Calculated properties

LuIn$_{8}$As$_{9}$ (R3m), dopants on mutually distant sites / r2SCAN meta-GGA / interaction energy of the pair (negative for attraction) -0.017 eV
hexagonal ZrO (P-62m), (10-11) surface, 10.4 Å film / HSE06 hybrid DFT (remark: doubtful: it includes the strain energy of another functional's geometry) / surface energy 1.64 J/m²